DFT results

According to rev-vdW-DF2, the reaction Ti(N(CH3)2)2Cp(NH)* + H* → Ti(N(CH3)2)Cp(NH)* + HN(CH3)2* on N/Ti-terminated TiN(100) has a breaking Ti-N bond distance at the TS of 3.01 Å, a transition-state N–H distance for the bond being formed of 1.73 Å, a magnitude of the TS imaginary frequency with the slab atoms held fixed of 77 cm^-1, a net charge on the adsorbate at the saddle point (Bader partitioning) of -0.55 e and a ΔZPE‡ (forward) of 0.12 eV.